Calculated properties

With SOGGA11, we obtain for monoclinic CuMnNaSe₂ (space group No. 8) (remark: doubtful: it includes the strain energy of another functional's geometry) an enthalpy of formation of -0.65 eV per atom.
With PET-MAD-S 1.6 (machine-learned potential), we obtain for orthorhombic AsKLa (space group No. 44) (at 6 GPa) an average volume per atom of 27.1 Å³ per atom.